First-principles data

| formula | space group | case | method | remark | ionization potential (IP) [eV] |
|---|---|---|---|---|---|
| W3MoS4Te4 | Cm | nanosheet, 2-layer | SOGGA | - | 4.98 |
| InNbO4 | P2/c | (010) surface, 17.4 Å film | r2SCAN+SOC | - | 7.27 |
| CdZn3S2Te2 | P3m1 | (11-20) slab, 4.1 Å thick | r2SCAN+SOC | - | 5.89 |
| InMnF3 | Ama2 | (100) slab, 6.1 Å thick | HSEsol | not the ground state | 6.07 |
| magnesium orthogermanate | Pbam | (010) slab, 9.0 Å thick | DFT-r2SCAN | - | 6.74 |
| Cd4HgTe5 | I-4m2 | (100) surface, 6.9 Å film | DFT-r2SCAN | - | 5.38 |
| AuAlS2 | C2/c | (001) surface, 14.6 Å film | r2SCAN+SOC | - | 5.62 |
| SbS2 | C2/m | nanosheet, 1L nanosheet | r2SCAN+D4 | - | 4.97 |